Computed values

Q: What does RPBE ΔSCF on r2SCAN+rVV10 geometries give for a C atom (bonded to O and Cr; one of 3 alike) of intact adsorbed Cr(CO)6 on Ru(0001), with a quarter layer of O in hcp hollows (2×2) (coverage 0.99 per nm²) (remark: not checked against measurements; at best metastable, as a reacted form is lower)?
A: The C 1s BE shift (adsorbate-free surface WF added, ref. C bound to O and Cr in Cr(CO)6 gas) is -2.14 eV.

Q: What does PBEsol ΔSCF on r2SCAN+rVV10 geometries give for a C atom (in CH2; bonded to 2 H, and to 2 Ge of the surface) of reacted CH2 (inserted into a surface Ge-Ge bond) on clean Ge(100)-p(2×2) with buckled dimers (coverage 0.78 per nm²) (remark: not checked against measurements; other products may be lower)?
A: The C 1s core-level shift with respect to C bound to 4 H atoms in gaseous CH4 is -2.44 eV.

Task: estimate the PBEsol ΔSCF on r2SCAN+rVV10 geometries result for a C atom (bonded to 2 F and C, and to O of the surface) of intact adsorbed hexafluorobutadiene on pristine monoclinic HfO2(001) (coverage 0.95 per nm²) (remark: not checked against measurements; the surface is metastable, as it has a lower form; at best metastable, as a reacted form is lower; a bond of the surface opens; less sure, as electrons probably drifted into a level that the hole pulls down).
Answer: ΔBE(C 1s) vs. C bonded to 2 F and C in C4F6(g) 0.50 eV

Q: What does HSE06 ΔSCF on r2SCAN+rVV10 geometries give for a C atom (in C2H5Zn; bonded to 2 H, C and Zn) of reacted ZnEt2 (split into C2H5Zn (on F) and C2H5 (on Al)) on AlN(0001) with 0.75 F per top-layer Al atom (coverage 1.00 per nm²) (remark: not checked against measurements; the slab has an unscreened polarization field; other products may be lower)?
A: The C 1s BE shift from C bonded to 2 H, C and Zn in gaseous ZnEt2 is -0.61 eV.

Task: estimate the PBEsol ΔSCF on r2SCAN+rVV10 geometries result for a C atom (bonded to O and 2 C) of intact adsorbed phenol on bare RuAl(110) (coverage 1.00 per nm²) (remark: not checked against measurements).
Answer: core-level C 1s binding-energy shift (relative to C bonded to O and 2 C in gaseous phenol, after adding the adsorbate-free surface's work function) -1.45 eV

Task: estimate the PBEsol ΔSCF on r2SCAN+rVV10 geometries result for a C atom (in a molecule with no bond to the surface; bonded to O and Co; one of 6 alike) of intact adsorbed dicobalt hexacarbonyl tert-butylacetylene on α-cristobalite SiO2(101) with 4.9 single silanols per nm² (coverage 0.61 per nm²) (remark: not checked against measurements; less sure, as electrons probably drifted into a level that the hole pulls down).
Answer: core-level C 1s binding-energy shift (relative to C bonded to O and Co in gaseous CCTBA, a mean over 6 such atoms) -0.40 eV

Task: estimate the PBEsol ΔSCF on r2SCAN+rVV10 geometries result for a C atom (in CH3; bonded to 3 H, and to 3 W of the surface) of reacted Pt(MeCp)Me3 (split into C8H13Pt (on W) and CH3 (on W)) on bare W(110) surface (coverage 0.88 per nm²) (remark: not checked against measurements; other products may be lower).
Answer: C 1s XPS chemical shift vs. C bonded to 3 H and Pt in gas-phase (MeCp)PtMe3 (adsorbate-free surface work function added) -0.21 eV

Q: What does PBEsol ΔSCF on r2SCAN+rVV10 geometries give for a C atom (bonded to 2 H and C, and to N of the surface) of intact adsorbed C2H4 on pristine (0001) facet of β-phase Si3N4 (coverage 0.67 per nm²) (remark: not checked against measurements; the surface is metastable, as it has a lower form)?
A: The ΔBE(C 1s) vs. C bonded to 2 H and C in C2H4(g) is 0.51 eV.